Computed values

compound	method	remark	migration barrier of the pair of substitutional Si and a vacancy on Al sites (along [001]) [eV]	migration barrier of the pair of substitutional Si and a vacancy on Al sites (along [1-20]) [eV]	migration barrier of the Si interstitial or interstitialcy (along [001]) [eV]	migration barrier of the Si interstitial or interstitialcy (along [1-20]) [eV]
Si diffusion along the Σ5 (210)[001] symmetric tilt grain boundary in fcc Al	GGA-PBEsol	the same calculation in r2SCAN missed its lab check	0.51	0.58	0.50	0.90